Computed values

| Compound | System | Theory | Remark | ΔE_seg,FS from interstitial bulk W, minimum-energy site on either fracture surface, negative if bound [eV] |
|---|---|---|---|---|
| W(H) Σ3 (111)/[1-10] symmetric tilt grain boundary, bcc W host with H at the boundary | one impurity atom per 0.70 nm² | r²SCAN | not checked against measurements | -1.69 |